Within rev-vdW-DF2, a 4-layer stack of BN in Ab Bc Ca Ac stacking (site order: bottom to top, uppercase = anion) (remark: not checked against measurements) is found to have a theoretical band gap of 4.02 eV. a 5-layer stack of WS2 in AbA BcB CbC AcA CaC stacking (site order: bottom to top, uppercase = anion) was studied in rev-vdW-DF2 with spin-orbit coupling (remark: not checked against measurements), where its theoretical band gap equals 0.98 eV. monoclinic (P21/c) Hf₀.₅Zr₀.₅O₂ with La on 6.25% and Y on 6.25% of cation sites and compensating vacancies on 3.12% of O sites (fully relaxed, single Hf₁₄Zr₁₄La₂Y₂O₆₂ SQS) was studied in HSE06 on r2SCAN+rVV10 geometries (remark: not checked against measurements), where its theoretical band gap (counting any defect levels) equals 4.95 eV. Within HSE06 on r2SCAN+rVV10 geometries, AlN, layered hexagonal, buckling suppressed by constraint, Sc dopant on 8.33% of cation sites (Al₄₄Sc₄N₄₈ SQS supercell, one configuration, coherent with wurtzite (0001) at -2% biaxial strain) (remark: this method missed its lab check) is found to have a theoretical band gap (counting any defect levels) of 3.90 eV.